DFT results

- SnPSe3 in No. 12: WC direction-averaged hole mass m_h (harmonic mean) 0.401 m₀
- ReMoSSe3 in No. 156: DFT-LDA volume 18.6 Å³/atom
- PtTe2, ultrathin sheet: DFT (PBEsol) E_vac − E_VBM 4.77 eV
- Au4SrCTe in No. 160: PET-MAD-S 1.6 (machine-learned potential) (remark: without LO-TO splitting) highest optical phonon frequency at Γ 478 1/cm
- ZnPb3O4 in P4mm: HSE06@PBE theoretical E_g 2.35 eV
- carobbiite (KF): GW (G0W0 from LDA) theoretical minimum vertical band gap 10.18 eV [observed: band gap 11.0 eV]
- MnZnAs in No. 129: BLYP N(E) within ~0.4 eV of E_F 0.705 states/eV per atom, maximum local spin moment 2.862 μB
- ordered Ba0.5Sr0.5TiO3 in No. 38: DFT (PBEsol) (remark: doubtful) direction-averaged hole mass m_h (harmonic mean) 1.181 m₀